Computed values

| Compound | Space group | Method | Remark | Result |
|---|---|---|---|---|
| trigonal BaCa(CO₃)₂ | P321 | r²SCAN | signs depend on the cell's orientation | lattice contribution to the linear electro-optic coefficient r11 0.21 pm/V; lattice contribution to the linear electro-optic coefficient r41 -0.13 pm/V |
| cubic Sr₄Bi₆O₁₉ | I23 | r²SCAN | signs depend on the cell's orientation | lattice contribution to the linear electro-optic coefficient r41 0.67 pm/V |
| hilgardite-1A (Ca₂B₅O₉Cl·H₂O) | - | r²SCAN | signs depend on the cell's orientation | lattice contribution to the linear electro-optic coefficient r51 -2.15 pm/V; lattice contribution to the linear electro-optic coefficient r61 -1.72 pm/V; lattice contribution to the linear electro-optic coefficient r13 -0.76 pm/V; lattice contribution to the linear electro-optic coefficient r42 -0.73 pm/V; lattice contribution to the linear electro-optic coefficient r11 -0.53 pm/V; lattice contribution to the linear electro-optic coefficient r23 -0.65 pm/V |
| Ca4ZnO5 | I4 | r²SCAN | signs depend on the cell's orientation | lattice contribution to the linear electro-optic coefficient r33 -2.12 pm/V; lattice contribution to the linear electro-optic coefficient r51 0.17 pm/V; lattice contribution to the linear electro-optic coefficient r41 0.03 pm/V; lattice contribution to the linear electro-optic coefficient r13 -0.04 pm/V |